Relaxed structures from a DFT study of interstitial N in ZrO2 (P21/c)

They can include metastable forms and reference structures, such as a clean host or a free molecule. Learned potentials proposed many of the starting structures, and made any amorphous part.

A periodic cell (NO96Zr48, charge +3), relaxed in HSE06:
145
Lattice="-4.2917 -10.4497 -5.2508 4.2917 -10.4497 5.2508 -11.1685 5.2249 5.2802" pbc="T T T"
Zr -3.343 -10.217 -3.735
O -4.935 -9.105 -2.796
O -4.506 -11.763 -2.498
O -4.485 -6.565 -2.526
O -7.693 -9.408 -2.023
O -2.608 -9.539 -1.86
O -2.573 -4.169 -1.878
O -2.631 -14.791 -1.832
Zr -6.071 -10.664 -1.516
Zr -6.086 -5.507 -1.538
Zr -3.808 -13.28 -1.078
Zr -8.97 -8.063 -1.085
Zr -3.808 -8.058 -1.106
O -2.111 -12.159 -0.772
O -12.422 -6.929 -0.751
O -2.127 -6.894 -0.774
O -2.167 -17.453 -0.737
O -7.315 -12.044 -0.68
O -7.29 -6.915 -0.737
O -5.374 -14.408 -0.113
O -0.216 -14.405 -0.125
O -10.531 -9.177 -0.087
O -5.358 -9.175 -0.133
O -0.227 -9.191 -0.12
O -10.544 -3.954 -0.104
O -5.386 -3.988 -0.145
O -0.244 -3.931 -0.117
O -4.914 -11.725 0.133
O -10.078 -6.508 0.146
O -4.93 -6.503 0.112
O -8.148 -8.822 0.732
O -3.008 -3.463 0.673
O -3.03 -13.997 0.786
O -3.021 -8.744 0.772
O -8.206 -3.563 0.76
O -13.319 -3.499 0.822
Zr -1.223 -18.061 1.08
Zr -6.475 -12.811 1.127
Zr -1.355 -12.847 1.099
Zr -11.631 -7.627 1.127
Zr -6.487 -7.618 1.11
Zr -1.359 -7.597 1.082
Zr -6.571 -2.418 1.126
Zr -11.626 -2.376 1.151
Zr -1.335 -2.392 1.204
Zr -4.245 -15.459 1.547
Zr 0.935 -15.412 1.525
Zr 0.897 -10.287 1.466
Zr -4.223 -10.224 1.532
Zr -9.408 -5.02 1.549
Zr -4.25 -4.987 1.498
Zr 0.913 -4.992 1.515
Zr -9.384 -10.234 1.552
Zr -4.37 0.099 1.629
O -2.587 -16.744 1.847
O -2.55 -6.095 1.834
O -7.723 -11.408 1.926
O -2.51 -11.339 1.864
O -7.713 -6.168 1.882
O -12.861 -6.15 1.868
O -7.714 -0.923 1.885
O -2.654 -1.079 2.006
O -5.794 -14.335 2.518
O -0.674 -14.344 2.506
O -10.97 -9.136 2.535
O -5.778 -9.102 2.51
O -0.562 -9.087 2.533
O -10.961 -3.891 2.536
O -5.802 -3.875 2.488
O -0.656 -3.843 2.511
O -5.846 1.308 2.557
O -5.337 -6.543 2.739
O -5.364 -17.035 2.763
O -10.534 -11.806 2.786
O -5.347 -11.779 2.76
O -0.192 -11.791 2.762
O -10.525 -6.578 2.77
O -0.258 -6.517 2.752
O -10.522 -1.343 2.791
O -5.393 -1.329 2.801
O -8.616 -14.761 3.408
O -3.455 -14.787 3.383
O -8.593 -9.502 3.395
O -3.428 -9.512 3.416
O -8.617 -4.294 3.42
O -3.451 -4.232 3.351
O -8.639 0.884 3.44
O 1.775 -9.551 3.491
Zr -6.899 -10.656 3.744
Zr -12.082 -5.45 3.743
Zr -6.92 -5.439 3.728
Zr -1.834 -5.391 3.736
Zr -6.917 -15.899 3.756
Zr -12.092 -10.674 3.751
Zr -1.768 -10.663 3.762
Zr -12.08 -0.196 3.755
Zr -6.962 -0.224 3.791
Zr -4.684 -13.296 4.148
Zr 0.348 -13.318 4.137
Zr -4.666 -8.044 4.149
Zr 0.327 -7.884 4.126
Zr -9.738 -13.246 4.162
Zr -9.818 -8.069 4.16
Zr -9.843 -2.844 4.182
Zr -4.672 -2.807 4.173
Zr -9.802 2.353 4.182
O -2.99 -12.156 4.463
O -8.115 -12.102 4.539
O -8.146 -6.884 4.522
O -2.966 -6.901 4.487
O -8.155 -1.714 4.531
O 1.937 -11.457 4.625
N 1.234 -10.251 4.574
O -11.281 -14.394 5.11
O -6.227 -9.163 5.136
O -6.213 -3.936 5.122
O -1.071 -9.119 5.215
O -11.018 3.918 5.347
O -0.725 -11.784 5.421
O -10.961 -11.711 5.406
O -5.773 -11.719 5.399
O -10.941 -6.499 5.405
O -5.777 -6.486 5.362
O -0.619 -6.514 5.381
O -10.951 -1.266 5.415
O -5.81 -1.27 5.412
O 1.502 -9.4 5.674
O -9.031 -8.753 6.02
O -3.851 -3.538 6
O -3.907 -8.741 6.054
O -9.056 -3.571 6.119
O -9.049 1.686 6.06
Zr -7.338 -7.623 6.343
Zr -2.222 -7.637 6.391
Zr -7.359 -2.389 6.374
Zr -5.031 -4.999 6.723
Zr -5.112 -10.231 6.788
O -8.567 -11.338 7.149
O -3.373 -6.114 7.102
O -8.53 -6.176 7.227
O -8.589 -0.937 7.151
O -6.63 -3.907 7.734
O -6.666 -9.106 7.774
O -6.103 -6.593 7.981
Zr -7.464 -5.41 8.908

A periodic cell (NO96Zr48, charge +4, net moment 1 μB), relaxed in HSE06:
145
Lattice="-4.2917 -10.4497 -5.2508 4.2917 -10.4497 5.2508 -11.1685 5.2249 5.2802" pbc="T T T"
Zr -3.364 -10.214 -3.746
O -4.948 -9.13 -2.765
O -4.445 -11.825 -2.511
O -4.503 -6.579 -2.506
O -2.627 -9.553 -1.857
O -7.699 -9.511 -1.866
O -2.599 -4.213 -1.866
O -2.632 -14.847 -1.794
Zr -5.926 -10.715 -1.513
Zr -6.115 -5.499 -1.54
Zr -3.778 -13.315 -1.069
Zr -9.061 -7.98 -1.058
Zr -3.797 -8.045 -1.091
O -2.101 -17.531 -0.825
O -2.084 -12.191 -0.799
O -7.274 -12.038 -0.762
O -7.285 -6.982 -0.809
O -12.419 -6.947 -0.763
O -2.108 -6.908 -0.762
O -0.184 -19.645 -0.163
O -5.379 -14.402 -0.101
O -0.219 -14.401 -0.122
O -10.562 -9.168 -0.09
O -5.337 -9.199 -0.12
O -0.229 -9.195 -0.128
O -10.566 -3.955 -0.093
O -5.423 -4.016 -0.131
O -0.258 -3.952 -0.104
O -4.883 -11.73 0.118
O -10.086 -6.504 0.141
O -4.947 -6.52 0.121
O -8.181 -8.799 0.72
O -3.033 -3.48 0.696
O -3.058 -13.938 0.824
O -3.005 -8.735 0.793
O -13.353 -3.487 0.822
O -8.232 -3.522 0.795
Zr -1.333 -18.065 1.135
Zr -1.351 -12.858 1.087
Zr -6.47 -12.798 1.114
Zr -11.655 -7.631 1.139
Zr -6.496 -7.631 1.101
Zr -1.331 -7.607 1.115
Zr -11.638 -2.379 1.147
Zr -6.563 -2.405 1.128
Zr -1.303 -2.486 1.206
Zr 0.875 -10.302 1.406
Zr 0.914 -15.444 1.512
Zr -9.393 -10.232 1.541
Zr -4.222 -10.212 1.531
Zr -4.256 -5.015 1.518
Zr 0.925 -5.037 1.538
Zr -4.276 0.144 1.492
Zr -4.27 -15.424 1.57
Zr -9.411 -5.007 1.557
O -2.529 -16.536 1.799
O -2.482 -11.313 1.828
O -12.858 -6.122 1.839
O -2.543 -6.106 1.843
O -7.705 -11.372 1.886
O -7.707 -6.158 1.853
O -2.521 -0.959 1.873
O -7.699 -0.901 1.865
O -0.698 -14.361 2.507
O -5.836 -14.297 2.532
O -10.975 -9.136 2.538
O -5.79 -9.091 2.51
O -10.969 -3.882 2.537
O -5.808 -3.864 2.492
O -0.652 -3.882 2.534
O -5.789 1.337 2.549
O -0.427 -9.096 2.552
O -5.343 -6.542 2.743
O -5.386 -16.99 2.773
O -10.512 -11.807 2.76
O -5.341 -11.761 2.751
O -0.162 -11.81 2.762
O -10.532 -6.581 2.76
O -0.252 -6.529 2.79
O -10.526 -1.341 2.79
O -5.345 -1.306 2.756
O -8.676 -14.785 3.418
O -3.511 -14.793 3.435
O -8.601 -9.505 3.395
O -3.441 -9.518 3.41
O -8.634 -4.313 3.433
O -3.46 -4.248 3.365
O -8.632 0.873 3.444
Zr -1.806 -10.691 3.732
Zr -6.907 -10.65 3.733
Zr -12.094 -5.444 3.722
Zr -6.921 -5.433 3.725
Zr -1.833 -5.405 3.747
Zr -6.956 -15.87 3.758
Zr -12.062 -10.687 3.752
Zr -12.089 -0.208 3.755
Zr -6.923 -0.218 3.752
O 1.657 -9.752 3.937
Zr 0.293 -13.404 4.125
Zr -4.673 -2.785 4.137
Zr -4.712 -13.28 4.164
Zr -9.777 -13.219 4.186
Zr -9.824 -8.068 4.155
Zr -4.674 -8.038 4.152
Zr -9.84 -2.834 4.177
Zr -9.793 2.33 4.19
Zr 0.347 -7.858 4.262
O -2.993 -12.17 4.452
O -8.116 -12.122 4.511
O 1.991 -11.703 4.521
O -8.153 -6.881 4.528
O -2.965 -6.927 4.486
O -8.131 -1.725 4.496
N 1.36 -10.645 4.74
O -6.244 -9.152 5.144
O -1.079 -9.206 5.145
O -6.206 -3.929 5.109
O -11.036 3.903 5.325
O -0.707 -11.806 5.376
O -10.962 -11.71 5.39
O -5.789 -11.708 5.396
O -10.941 -6.496 5.381
O -5.784 -6.477 5.355
O -0.659 -6.49 5.408
O -10.937 -1.282 5.428
O -5.791 -1.257 5.376
O -9.05 -8.735 6.041
O -3.854 -3.495 5.992
O -3.916 -8.736 6.062
O -9.057 -3.563 6.136
O -9.082 1.702 6.089
O 1.164 -8.641 6.287
Zr -7.346 -7.632 6.331
Zr -7.354 -2.38 6.34
Zr -2.233 -7.642 6.402
Zr -5.01 -4.978 6.688
Zr -5.12 -10.231 6.795
O -8.572 -11.34 7.139
O -3.365 -6.096 7.08
O -8.553 -0.914 7.119
O -8.523 -6.098 7.255
O -6.638 -3.897 7.72
O -6.675 -9.103 7.785
O -6.068 -6.611 7.955
Zr -7.366 -5.414 8.852

A periodic cell (NO96Zr48, charge +1), relaxed in HSE06:
145
Lattice="-4.2917 -10.4497 -5.2508 4.2917 -10.4497 5.2508 -11.1685 5.2249 5.2802" pbc="T T T"
Zr -3.378 -10.212 -3.729
O -4.962 -9.116 -2.769
O -4.48 -11.796 -2.496
O -4.498 -6.573 -2.505
O -7.753 -9.579 -1.859
O -2.612 -4.25 -1.855
O -2.633 -14.803 -1.811
O -2.624 -9.546 -1.844
Zr -6.058 -10.688 -1.501
Zr -6.094 -5.478 -1.534
Zr -3.813 -13.282 -1.086
Zr -8.961 -8.096 -1.124
Zr -3.819 -8.053 -1.097
O -2.07 -17.477 -0.868
O -2.1 -12.167 -0.798
O -7.258 -6.968 -0.805
O -12.418 -6.936 -0.766
O -2.115 -6.919 -0.784
O -7.269 -12.149 -0.737
O -0.149 -19.57 -0.13
O -5.383 -14.411 -0.111
O -0.229 -14.383 -0.133
O -10.535 -9.176 -0.12
O -5.369 -9.182 -0.117
O -0.227 -9.185 -0.13
O -10.546 -3.95 -0.099
O -5.425 -3.99 -0.119
O -0.25 -3.934 -0.127
O -4.924 -11.722 0.136
O -10.079 -6.492 0.136
O -4.934 -6.504 0.128
O -3.041 -3.526 0.729
O -3.071 -13.933 0.81
O -8.192 -8.755 0.778
O -3.035 -8.731 0.79
O -13.332 -3.492 0.83
O -8.219 -3.511 0.808
Zr -1.332 -18.058 1.098
Zr -6.493 -12.832 1.124
Zr -1.361 -12.842 1.087
Zr -11.638 -7.611 1.115
Zr -6.499 -7.617 1.108
Zr -1.336 -7.611 1.104
Zr -11.635 -2.381 1.142
Zr -6.52 -2.384 1.13
Zr -1.319 -2.444 1.157
Zr -4.256 -15.444 1.543
Zr 0.909 -15.435 1.514
Zr 0.882 -10.292 1.488
Zr -9.394 -10.226 1.534
Zr -4.244 -10.217 1.528
Zr -9.404 -5.005 1.544
Zr -4.251 -5.007 1.526
Zr 0.921 -5.007 1.527
Zr -4.145 0.189 1.454
O -2.51 -16.517 1.795
O -2.531 -11.323 1.825
O -12.846 -6.115 1.849
O -7.694 -6.126 1.849
O -2.544 -6.123 1.846
O -7.699 -11.359 1.873
O -2.559 -1.036 1.93
O -7.711 -0.905 1.862
O -5.82 -14.33 2.524
O -0.689 -14.35 2.499
O -10.965 -9.113 2.517
O -5.81 -9.098 2.512
O -0.573 -9.082 2.506
O -10.961 -3.88 2.533
O -5.814 -3.885 2.509
O -0.66 -3.872 2.511
O -5.797 1.316 2.492
O -0.237 -11.818 2.727
O -5.353 -17.027 2.754
O -10.507 -11.793 2.76
O -5.357 -11.783 2.765
O -10.519 -6.57 2.766
O -5.355 -6.56 2.76
O -0.222 -6.534 2.763
O -10.523 -1.342 2.792
O -5.363 -1.349 2.752
O -8.634 -14.774 3.436
O -3.5 -14.79 3.43
O -8.624 -9.535 3.422
O -3.473 -9.535 3.418
O -3.475 -4.295 3.398
O -8.631 0.893 3.441
O -8.641 -4.328 3.459
Zr -6.916 -15.899 3.75
Zr -12.066 -10.665 3.743
Zr -6.91 -10.654 3.743
Zr -1.789 -10.674 3.731
O 1.54 -9.818 3.66
Zr -12.082 -5.438 3.734
Zr -6.921 -5.437 3.741
Zr -1.804 -5.433 3.737
Zr -6.905 -0.222 3.728
Zr -12.094 -0.209 3.752
Zr 0.332 -13.351 4.132
Zr -4.69 -13.282 4.169
Zr -9.78 -13.241 4.177
Zr -9.82 -8.06 4.16
Zr -4.678 -8.048 4.162
Zr 0.407 -7.954 4.204
Zr -9.833 -2.83 4.19
Zr -4.681 -2.815 4.157
Zr -9.815 2.374 4.172
O 1.967 -11.976 4.426
O -2.987 -12.162 4.462
O -8.106 -12.131 4.506
O -8.123 -6.924 4.49
O -2.968 -6.934 4.48
O -8.121 -1.729 4.492
N 1.746 -10.632 4.861
O -6.242 -9.165 5.145
O -1.087 -9.192 5.112
O -6.239 -3.944 5.144
O -0.687 -11.771 5.371
O -10.947 -11.681 5.389
O -5.783 -11.709 5.402
O -10.94 -6.484 5.394
O -5.785 -6.486 5.388
O -0.639 -6.498 5.37
O -10.946 -1.26 5.413
O -5.787 -1.264 5.382
O -11.01 3.954 5.389
O -3.899 -3.52 6.046
O -9.064 -8.722 6.055
O -3.912 -8.738 6.059
O 1.161 -8.556 6.13
O -9.08 1.729 6.077
O -9.094 -3.504 6.167
Zr -7.354 -7.602 6.371
Zr -2.201 -7.646 6.38
Zr -7.354 -2.383 6.366
Zr -5.115 -10.222 6.798
Zr -5.07 -5.003 6.775
O -8.56 -11.331 7.124
O -8.521 -6.084 7.138
O -3.383 -6.128 7.102
O -8.536 -0.869 7.094
O -6.677 -9.103 7.776
O -6.665 -3.88 7.777
O -6.169 -6.584 8.021
Zr -7.609 -5.367 8.988

A periodic cell (NO96Zr48, net moment 1 μB), relaxed in HSE06:
145
Lattice="-4.2917 -10.4497 -5.2508 4.2917 -10.4497 5.2508 -11.1685 5.2249 5.2802" pbc="T T T"
Zr -3.378 -10.215 -3.725
O -4.96 -9.116 -2.765
O -4.469 -11.796 -2.495
O -4.487 -6.575 -2.506
O -2.638 -14.811 -1.802
O -7.756 -9.589 -1.847
O -2.629 -9.559 -1.831
O -2.617 -4.267 -1.842
Zr -6.054 -10.691 -1.496
Zr -6.089 -5.479 -1.532
Zr -3.814 -13.283 -1.079
Zr -8.96 -8.098 -1.12
Zr -3.818 -8.054 -1.093
O -2.066 -17.482 -0.868
O -2.092 -12.179 -0.802
O -7.251 -6.978 -0.808
O -12.409 -6.95 -0.774
O -2.107 -6.932 -0.789
O -7.259 -12.164 -0.742
O -0.153 -19.573 -0.124
O -5.386 -14.415 -0.105
O -0.23 -14.388 -0.129
O -10.538 -9.179 -0.116
O -5.372 -9.184 -0.112
O -0.229 -9.188 -0.125
O -10.552 -3.954 -0.092
O -5.438 -3.989 -0.108
O -0.26 -3.932 -0.121
O -4.916 -11.722 0.137
O -10.077 -6.493 0.138
O -4.933 -6.504 0.132
O -3.048 -3.516 0.741
O -3.076 -13.925 0.823
O -8.2 -8.745 0.791
O -3.043 -8.721 0.803
O -13.34 -3.482 0.843
O -8.228 -3.501 0.821
Zr -1.33 -18.057 1.102
Zr -6.491 -12.834 1.127
Zr -1.356 -12.842 1.09
Zr -11.636 -7.614 1.116
Zr -6.497 -7.619 1.111
Zr -1.336 -7.611 1.107
Zr -11.631 -2.384 1.145
Zr -6.516 -2.388 1.133
Zr -1.316 -2.447 1.164
Zr 0.91 -15.438 1.519
Zr 0.878 -10.292 1.492
Zr -9.395 -10.228 1.538
Zr -4.247 -10.219 1.534
Zr -9.404 -5.007 1.546
Zr -4.251 -5.007 1.527
Zr 0.919 -5.006 1.529
Zr -4.145 0.186 1.457
Zr -4.258 -15.444 1.551
O -2.502 -16.511 1.792
O -2.527 -11.313 1.821
O -12.836 -6.105 1.844
O -7.686 -6.118 1.845
O -2.536 -6.113 1.842
O -7.692 -11.347 1.866
O -2.549 -1.027 1.93
O -7.7 -0.896 1.856
O -5.827 -14.329 2.531
O -0.691 -14.349 2.5
O -10.97 -9.114 2.522
O -5.818 -9.099 2.519
O -0.581 -9.082 2.513
O -10.96 -3.881 2.537
O -5.816 -3.887 2.516
O -0.664 -3.877 2.521
O -5.795 1.314 2.494
O -0.233 -11.82 2.729
O -5.344 -17.033 2.755
O -10.508 -11.795 2.764
O -5.358 -11.786 2.769
O -10.514 -6.572 2.766
O -5.352 -6.562 2.763
O -0.217 -6.536 2.765
O -5.354 -1.352 2.752
O -10.511 -1.346 2.79
O -3.507 -14.803 3.442
O -3.485 -9.551 3.433
O -8.634 -9.55 3.435
O -3.482 -4.31 3.413
O -8.642 -14.79 3.45
O -8.646 -4.339 3.47
O -8.636 0.879 3.453
Zr -6.911 -15.902 3.75
Zr -12.066 -10.666 3.747
Zr -6.909 -10.655 3.746
Zr -1.788 -10.677 3.732
O 1.539 -9.818 3.66
Zr -12.08 -5.441 3.739
Zr -6.919 -5.438 3.746
Zr -1.801 -5.435 3.743
Zr -6.901 -0.225 3.73
Zr -12.088 -0.21 3.753
Zr 0.329 -13.354 4.136
Zr -4.692 -13.285 4.173
Zr -9.782 -13.245 4.18
Zr -9.822 -8.06 4.164
Zr -4.681 -8.05 4.167
Zr 0.405 -7.956 4.207
Zr -9.833 -2.832 4.193
Zr -4.681 -2.817 4.163
Zr -9.816 2.37 4.177
O 1.968 -11.98 4.424
O -2.979 -12.176 4.455
O -8.096 -12.148 4.497
O -2.958 -6.951 4.473
O -8.114 -6.938 4.485
O -8.114 -1.741 4.489
N 1.746 -10.635 4.86
O -1.086 -9.196 5.116
O -6.241 -3.949 5.149
O -6.244 -9.169 5.15
O -0.685 -11.77 5.373
O -10.942 -11.683 5.39
O -5.779 -11.71 5.403
O -10.929 -6.487 5.392
O -5.779 -6.487 5.39
O -0.633 -6.498 5.373
O -10.945 -1.261 5.416
O -5.781 -1.265 5.385
O -11.01 3.953 5.392
O -9.07 -8.713 6.068
O -3.92 -8.728 6.073
O 1.161 -8.557 6.136
O -3.907 -3.508 6.062
O -9.085 1.739 6.086
O -9.097 -3.499 6.176
Zr -7.352 -7.602 6.374
Zr -2.198 -7.648 6.384
Zr -7.353 -2.384 6.369
Zr -5.116 -10.226 6.803
Zr -5.072 -5.004 6.782
O -8.545 -11.319 7.114
O -8.519 -6.082 7.136
O -3.371 -6.116 7.094
O -8.532 -0.862 7.09
O -6.678 -9.101 7.781
O -6.672 -3.878 7.784
O -6.167 -6.587 8.024
Zr -7.609 -5.368 8.99

A periodic cell (NO96Zr48, charge +1), relaxed in HSE06:
145
Lattice="-4.2917 -10.4497 -5.2508 4.2917 -10.4497 5.2508 -11.1685 5.2249 5.2802" pbc="T T T"
Zr -3.386 -10.221 -3.726
O -4.958 -9.111 -2.732
O -4.487 -11.79 -2.484
O -4.502 -6.564 -2.511
O -2.618 -14.773 -1.845
O -2.6 -9.541 -1.85
O -2.607 -4.301 -1.846
O -7.866 -9.584 -1.547
Zr -6.063 -5.417 -1.546
Zr -6.021 -10.678 -1.437
Zr -3.808 -13.286 -1.107
Zr -3.772 -8.047 -1.121
Zr -9.085 -7.859 -1.126
O -7.167 -12.337 -0.879
O -2.111 -17.399 -0.776
O -2.102 -12.158 -0.798
O -12.4 -6.929 -0.773
O -7.276 -6.919 -0.788
O -2.088 -6.92 -0.788
N -7.825 -10.044 -0.154
O -0.237 -19.618 -0.118
O -5.359 -14.416 -0.119
O -0.217 -14.402 -0.149
O -0.231 -9.178 -0.135
O -10.479 -9.148 -0.113
O -5.303 -9.122 -0.121
O -10.536 -3.954 -0.114
O -5.37 -3.931 -0.134
O -0.229 -3.936 -0.125
O -4.924 -11.702 0.148
O -10.066 -6.5 0.136
O -4.9 -6.452 0.113
O -7.985 -8.88 0.653
O -3.037 -13.951 0.781
O -3.021 -8.719 0.797
O -13.354 -3.517 0.801
O -8.193 -3.524 0.791
O -3.051 -3.463 0.813
Zr -1.348 -18.069 1.114
Zr -6.503 -12.86 1.094
Zr -1.327 -12.835 1.087
Zr -11.663 -7.629 1.134
Zr -1.323 -7.613 1.102
Zr -6.352 -7.543 1.105
Zr -11.654 -2.379 1.124
Zr -6.502 -2.397 1.104
Zr -1.348 -2.347 1.13
Zr 0.91 -15.454 1.51
Zr -4.239 -15.425 1.512
Zr -9.412 -10.334 1.494
Zr -4.224 -10.212 1.533
Zr 0.901 -10.235 1.524
Zr -9.391 -4.993 1.548
Zr -4.21 -4.969 1.531
Zr 0.897 -4.999 1.516
Zr -4.294 0.178 1.491
O -2.543 -16.558 1.836
O -2.525 -11.343 1.832
O -7.708 -6.202 1.843
O -2.512 -6.1 1.823
O -7.734 -11.454 1.914
O -12.845 -6.128 1.858
O -7.675 -0.887 1.852
O -2.545 -0.817 1.888
O -5.819 -14.31 2.501
O -0.651 -14.334 2.485
O -10.968 -9.127 2.496
O -5.792 -9.077 2.495
O -0.651 -9.108 2.503
O -10.954 -3.883 2.516
O -5.807 -3.869 2.501
O -0.66 -3.875 2.5
O -5.756 1.398 2.507
O -5.395 -16.948 2.743
O -5.335 -6.546 2.747
O -10.512 -11.785 2.752
O -5.359 -11.768 2.763
O -0.202 -11.797 2.751
O -10.511 -6.576 2.759
O -0.197 -6.571 2.757
O -10.512 -1.335 2.765
O -5.344 -1.315 2.762
O -8.591 -9.496 3.323
O -3.482 -14.755 3.405
O -8.654 -14.744 3.416
O -3.475 -9.551 3.421
O 1.669 -9.545 3.43
O -3.501 -4.377 3.43
O -8.618 -4.323 3.405
O -8.615 0.92 3.423
Zr -6.987 -15.838 3.727
Zr -12.086 -10.67 3.742
Zr -6.931 -10.675 3.733
Zr -1.774 -10.669 3.717
Zr -12.068 -5.452 3.749
Zr -6.926 -5.46 3.737
Zr -1.763 -5.447 3.725
Zr -6.932 -0.221 3.744
Zr -12.068 -0.208 3.753
Zr 0.491 -13.278 4.142
Zr -9.818 -8.079 4.139
Zr -9.85 -13.262 4.182
Zr -4.684 -13.267 4.152
Zr -4.678 -8.065 4.16
Zr 0.473 -8.054 4.165
Zr -4.666 -2.851 4.151
Zr -9.84 -2.835 4.16
Zr -9.833 2.399 4.168
O -2.968 -12.16 4.471
O -8.15 -12.121 4.515
O 2.174 -12.131 4.497
O -2.962 -6.95 4.455
O -8.132 -6.921 4.491
O -8.149 -1.701 4.468
O -6.238 -9.187 5.136
O -1.092 -9.189 5.125
O -6.258 -3.985 5.135
O -10.949 -11.715 5.392
O -5.79 -11.726 5.393
O -0.639 -11.706 5.38
O -10.937 -6.493 5.396
O -5.793 -6.512 5.381
O -0.642 -6.496 5.383
O -10.93 -1.263 5.396
O -5.853 -1.326 5.372
O -10.942 3.965 5.409
O -9.041 -8.773 6.019
O -3.905 -8.741 6.042
O -9.072 -3.535 6.041
O -3.931 -3.518 6.041
O 1.199 -8.717 6.14
O -9.057 1.706 6.053
Zr -2.222 -7.598 6.337
Zr -7.363 -7.617 6.366
Zr -7.391 -2.411 6.365
Zr -5.109 -10.227 6.788
Zr -5.141 -5.001 6.774
O -8.563 -11.357 7.131
O -8.567 -6.144 7.131
O -3.421 -6.109 7.088
O -8.566 -0.911 7.114
O -6.662 -9.103 7.77
O -6.694 -3.878 7.775
O -6.223 -6.56 8.022
Zr -7.789 -5.439 9.008

A periodic cell (NO96Zr48, net moment 1 μB), relaxed in HSE06:
145
Lattice="-4.2917 -10.4497 -5.2508 4.2917 -10.4497 5.2508 -11.1685 5.2249 5.2802" pbc="T T T"
Zr -3.38 -10.231 -3.712
O -4.95 -9.105 -2.732
O -4.498 -11.794 -2.488
O -4.484 -6.563 -2.506
O -2.621 -14.794 -1.823
O -7.782 -9.568 -1.794
O -2.619 -9.558 -1.822
O -2.602 -4.31 -1.848
Zr -6.055 -10.666 -1.505
Zr -6.059 -5.448 -1.517
Zr -3.818 -13.292 -1.093
Zr -8.967 -8.056 -1.076
Zr -3.818 -8.058 -1.09
O -2.104 -17.395 -0.777
O -7.241 -12.169 -0.774
O -2.117 -12.178 -0.792
O -7.236 -6.976 -0.804
O -12.406 -6.942 -0.757
O -2.103 -6.941 -0.792
O -0.227 -19.631 -0.115
O -5.385 -14.41 -0.11
O -0.231 -14.421 -0.115
O -10.531 -9.183 -0.102
O -5.386 -9.172 -0.099
O -0.217 -9.186 -0.127
O -10.531 -3.961 -0.106
O -0.224 -3.963 -0.114
O -5.373 -3.949 -0.119
O -4.922 -11.714 0.14
O -10.073 -6.493 0.14
O -4.916 -6.49 0.115
O -3.064 -13.961 0.805
O -3.049 -8.731 0.799
O -13.359 -3.515 0.826
O -8.219 -3.452 0.786
O -3.038 -3.509 0.792
O -8.227 -8.692 0.865
Zr -1.333 -18.063 1.11
Zr -6.479 -12.84 1.121
Zr -1.363 -12.837 1.12
Zr -11.633 -7.614 1.133
Zr -6.5 -7.593 1.12
Zr -1.333 -7.623 1.104
Zr -11.647 -2.4 1.128
Zr -6.492 -2.375 1.103
Zr -1.337 -2.387 1.118
Zr -4.248 -15.46 1.54
Zr 0.917 -15.45 1.521
Zr -4.258 -10.216 1.546
Zr 0.909 -10.244 1.531
Zr -9.388 -4.975 1.516
Zr -4.225 -5.007 1.518
Zr 0.906 -5.011 1.535
Zr -4.243 0.223 1.548
Zr -9.401 -10.246 1.556
O -7.598 -5.962 1.71
O -2.53 -16.567 1.841
O -7.672 -11.333 1.834
O -2.547 -11.338 1.847
O -2.515 -6.114 1.831
O -12.841 -6.128 1.869
O -7.68 -0.885 1.85
O -2.536 -0.897 1.859
O -5.81 -14.334 2.519
O -0.649 -14.332 2.506
O -10.993 -9.115 2.52
O -5.826 -9.098 2.532
O -0.649 -9.114 2.501
O -10.966 -3.883 2.527
O -5.783 -3.852 2.509
O -0.655 -3.885 2.513
O -5.809 1.347 2.519
O -5.297 -6.544 2.735
O -5.36 -17.02 2.767
O -10.532 -11.829 2.762
O -5.363 -11.788 2.767
O -0.215 -11.791 2.77
O -10.502 -6.573 2.774
O -0.205 -6.577 2.762
O -10.51 -1.339 2.779
O -5.356 -1.332 2.771
O -8.642 -14.796 3.437
O -3.481 -14.784 3.436
O -3.487 -9.538 3.431
O 1.679 -9.546 3.417
O -8.59 -4.253 3.359
O -3.474 -4.326 3.426
O -8.632 0.895 3.442
O -8.757 -9.742 3.498
Zr -6.923 -15.901 3.745
Zr -1.773 -10.66 3.736
Zr -1.774 -5.452 3.739
Zr -6.85 -5.366 3.667
Zr -12.078 -10.69 3.751
Zr -6.95 -10.68 3.756
O -7.792 -7.386 3.765
Zr -12.079 -5.458 3.762
Zr -12.076 -0.23 3.765
Zr -6.919 -0.22 3.753
Zr -9.83 -13.297 4.176
Zr -4.676 -13.274 4.158
Zr 0.48 -13.279 4.158
Zr -9.866 -8.101 4.184
Zr -4.702 -8.055 4.169
Zr 0.48 -8.062 4.162
Zr -9.822 -2.842 4.168
Zr -4.651 -2.816 4.168
Zr -9.815 2.381 4.205
O -8.095 -12.226 4.47
O -2.961 -12.154 4.461
O 2.182 -12.152 4.493
O -2.981 -6.935 4.477
O -8.121 -1.706 4.494
N -8.398 -6.556 4.631
O -1.089 -9.175 5.137
O -6.208 -3.95 5.136
O -6.255 -9.194 5.173
O -10.933 -11.725 5.401
O -5.794 -11.721 5.397
O -0.635 -11.71 5.392
O -11.004 -6.503 5.43
O -5.839 -6.513 5.392
O -0.64 -6.498 5.389
O -10.941 -1.277 5.41
O -5.786 -1.275 5.398
O -10.939 3.952 5.418
O -9.025 -8.727 6.038
O -9.045 -3.554 6.046
O -3.922 -8.733 6.059
O 1.245 -8.736 6.06
O -3.902 -3.507 6.069
O -9.059 1.708 6.081
Zr -2.206 -7.62 6.363
Zr -7.356 -2.403 6.371
Zr -7.319 -7.628 6.469
Zr -5.102 -10.239 6.798
Zr -5.102 -5.002 6.791
O -8.542 -11.341 7.105
O -3.403 -6.129 7.104
O -8.564 -0.923 7.12
O -8.573 -6.178 7.184
O -6.669 -9.103 7.801
O -6.675 -3.908 7.769
O -6.213 -6.578 8.044
Zr -7.787 -5.449 9.027
